Calculated properties

| Formula | Case | Method | Remark | Mean optical permittivity |
|---|---|---|---|---|
| polar orthorhombic HfO2 doped with 6.25% Si (cation-site basis), dopant-ordered by filling adjacent cation planes perpendicular to the Pca2_1 c axis in turn | fully relaxed Hf30Si2O64 supercell | r2SCAN+rVV10 | not checked against measurements | 4.61 |
| tetragonal (P42/nmc) ZrO2 with N on 3.12% of the anion sites and compensating vacancies on 1.56% of the O sites | clamped to the polar phase's (001) plane at 0% biaxial strain, in its own lowest orientation, Zr32O61N2 cell | r2SCAN+rVV10 | not checked against measurements | 5.18 |
| ZrO2:(Sc,Ta) in the polar Pca2₁ phase, on 3.12% and 3.12% of cation sites respectively | cell and ions relaxed to zero stress, single Zr30ScTaO64 SQS cell | DFT (PBEsol) | not checked against measurements | 5.54 |
| t-ZrO2:Al (P42/nmc) with 6.25% Al on the cation sublattice and 1.56% charge-compensating V_O on the O sublattice | epitaxial constraint: polar phase (111), biaxial strain +3%, orientation of lowest energy for this phase, 1 SQS, Zr30Al2O63 | DFT (r2SCAN) | not checked against measurements; the tetragonal cell is distorted, and is tetragonal only on average | 4.86 |
| t-HfO2:Fe (P42/nmc) with 12.5% Fe on the cation sublattice and 3.12% charge-compensating V_O on the O sublattice | cell and ions relaxed to zero stress, single Hf28Fe4O62 SQS cell | hybrid DFT (HSE06) | not checked against measurements; the tetragonal cell is distorted, and is tetragonal only on average | 4.50 |
| tetragonal P42/nmc HfO2 with La and Ta substituting 3.12% and 3.12% of the cations, respectively | cell and ions relaxed to zero stress, single Hf30LaTaO64 SQS cell | r2SCAN+rVV10 | not checked against measurements; the tetragonal cell is distorted, and is tetragonal only on average | 4.77 |
| Hf0.5Zr0.5O2, tetragonal, S.G. P42/nmc, 6.25% of cation sites occupied by Ge | epitaxial constraint: polar phase (111), biaxial strain +3%, orientation of lowest energy for this phase, 1 SQS, Hf15Zr15Ge2O64 | DFT (r2SCAN) | not checked against measurements; the tetragonal cell is distorted, and is tetragonal only on average | 4.78 |
| Hf0.5Zr0.5O2:(Ge,Ti) in the polar Pca2₁ phase, on 6.25% and 6.25% of cation sites respectively | cell and ions relaxed to zero stress, single Hf14Zr14Ge2Ti2O64 SQS cell | DFT (PBEsol) | not checked against measurements | 5.42 |
| polar orthorhombic (Pca21) HfO2 with Ce on 6.25% of the cation sites, with the dopants filling adjacent cation planes in turn, normal to the polar phase's c axis | stress-free, Hf30Ce2O64 cell | DFT (r2SCAN) | not checked against measurements | 4.85 |
| polar orthorhombic (Pca21) Hf0.5Zr0.5O2 with Al on 6.25% of the cation sites and compensating vacancies on 1.56% of the O sites | stress-free, one quasi-random Hf15Zr15Al2O63 cell | DFT (r2SCAN) | not checked against measurements | 4.76 |
| tetragonal (P42/nmc) Hf0.5Zr0.5O2 | clamped to the polar phase's (011) plane at -1% biaxial strain, in its own lowest orientation, one quasi-random Hf16Zr16O64 cell | DFT (r2SCAN) | not checked against measurements | 4.91 |
| t-ZrO2:Cr (P42/nmc) with 6.25% Cr on the cation sublattice and 1.56% charge-compensating V_O on the O sublattice | cell and ions relaxed to zero stress, single Zr30Cr2O63 SQS cell | DFT (LDA) | not checked against measurements | 5.68 |
| P42/nmc-phase ZrO2 (tetragonal) | εxx = εyy = -3% referred to the polar phase's (001) plane, this phase's own lowest-energy orientation | r2SCAN+rVV10 | not checked against measurements | 5.10 |
| ZrO2, tetragonal, S.G. P42/nmc, 6.25% of cation sites occupied by Ce | epitaxial constraint: polar phase (001), biaxial strain 0%, orientation of lowest energy for this phase, 1 SQS, Zr30Ce2O64 | DFT (PBEsol) | not checked against measurements | 5.71 |
| tetragonal (P42/nmc) Hf0.5Zr0.5O2 with Al on 12.5% of the cation sites, Ce on 6.25% of the cation sites and compensating vacancies on 3.12% of the O sites | stress-free, one quasi-random Hf13Zr13Al4Ce2O62 cell | DFT (r2SCAN) | not checked against measurements; the tetragonal cell is distorted, and is tetragonal only on average | 4.76 |
| barium-doped ZrO2, monoclinic P21/c polymorph, 3.12% cation-site substitution, 1.56% of O sites vacant as compensation | cell and ions relaxed to zero stress, single Zr31BaO63 SQS cell | r2SCAN+rVV10 | not checked against measurements | 4.87 |
| tetragonal P42/nmc HfO2 with Gd and Ta substituting 3.12% and 3.12% of the cations, respectively | cell and ions relaxed to zero stress, single Hf30GdTaO64 SQS cell | r2SCAN+rVV10 | not checked against measurements; the cell is held, and may deform if free; the atoms moved further after the cell was relaxed, which leaves some stress | 4.76 |
| tetragonal (P42/nmc) ZrO2 with La on 6.25% of the cation sites, compensating vacancies on 1.56% of the O sites and uncompensated vacancies on 1.56% of the O sites | stress-free, one quasi-random Zr30La2O62 cell | r2SCAN+rVV10 | not checked against measurements | 5.24 |
| lanthanum-doped Hf0.75Zr0.25O2, monoclinic P21/c polymorph, 12.5% cation-site substitution, 3.12% of O sites vacant as compensation | cell and ions relaxed to zero stress, single Hf21Zr7La4O62 SQS cell | hybrid DFT (HSE06) | not checked against measurements | 4.26 |
| HfO2, tetragonal, S.G. P42/nmc, 6.25% of cation sites occupied by Sn | cell and ions relaxed to zero stress, single Hf30Sn2O64 SQS cell | r2SCAN+rVV10 | not checked against measurements | 4.71 |
| polar orthorhombic (Pca21) HfO2 with N on 9.38% of the anion sites and compensating vacancies on 4.69% of the O sites | stress-free, Hf32O55N6 cell | DFT (LDA) | not checked against measurements | 5.43 |
| Pca2₁ HfO2 with 12.5% Nb on cation sites and 6.25% N on anion sites | cell and ions relaxed to zero stress, single Hf28Nb4O60N4 SQS cell | DFT (LDA) | not checked against measurements | 5.68 |
| tetragonal (P42/nmc) Hf0.5Zr0.5O2 with Ce on 6.25% of the cation sites | stress-free, one quasi-random Hf15Zr15Ce2O64 cell | hybrid DFT (HSE06) | not checked against measurements | 4.67 |
| tetragonal (P42/nmc) ZrO2 with Gd on 6.25% of the cation sites, Ga on 6.25% of the cation sites and compensating vacancies on 3.12% of the O sites | stress-free, one quasi-random Zr28Gd2Ga2O62 cell | hybrid DFT (HSE06) | not checked against measurements | 4.61 |